Calculated properties

wolframite-type ScNbO₄, N-on-O substitution, 4g site at (0.28, 0.39, 0.06) by HSE (remark: further charges may be stable) => zero phonon line (electron capture at charge 0) 3.14 eV, relaxation energy (electron capture at charge 0) 1.36 eV, mean phonon energy (electron capture at charge 0) 61 meV, lower bound on the Huang Rhys factor (electron capture at charge 0) 22.1, classical barrier to nonradiative capture (electron capture at charge 0) 0.59 eV, emission peak if radiative (electron capture at charge 0) 1.79 eV